We ran DFT-HSE06 on Pt2BiSb in P-6m2 and found that its density of states within about 0.4 eV of the Fermi energy is 0.429 states/eV per atom.

We ran DFT-HSE06 on CaCuAsF in P4/nmm and found that its density of states within about 0.4 eV of the Fermi energy is 0.244 states/eV per atom.